First-principles data

crystal & case & functional & remark & ΔE$_{B}$(Hf 4f) relative to HfF$_{4}$ vapor (solid referred to the Fermi level, vapor to the vacuum level) [eV] \\
\hline
Ti$_{3}$AlC–monoclinic HfO$_{2}$–Ti$_{3}$AlC junction with all three layers (001)-oriented & Hf atom (bonded to 5 O at 2.07 to 2.72 Å and 1 C at 2.20 Å; bonded to the added C; 2.7 Å into the monoclinic HfO2(001) from the electrode's outer plane) at C on O's site (1.5 Å outside the electrode's outer plane) in a stack & r²SCAN ΔSCF & atoms' shifts narrowly missed their lab check; one small model of the interface; atoms move off their sites; the stack's own moments are left out; a final state screened by an electron from the metal, up to 1 eV under the poorly screened one; the oxide's binding energies are probably too high & -9.13 \\